Calculated properties

Formula & Space group & System & Theory & Average nearest-neighbor distance ⟨d_NN⟩ [Å] & Minimum distance from Ni to its nearest neighbors [Å] & First-shell Ni bond distance (max.) [Å] \\
\hline
intermetallic Mn₂CoNi & P4/mmm & [100], [001] shear strain component = +2.4% & DFT-PBEsol & 2.438 & 2.458 & 2.498 \\